| Formula | Space group | System | Theory | Energy of substitution [eV] |
|---|---|---|---|---|
| W4Mo | I4/m, no. 87 | Pb_Mo defect, substitution level 1/5 | r2SCAN+rVV10 | 3.3 |
| NbW2Mo | F-43m, no. 216 | Re_W defect (next to 4 Mo and 4 W), substitution level 1/16 | PET-OMat-S (machine-learned potential) | -0.2 |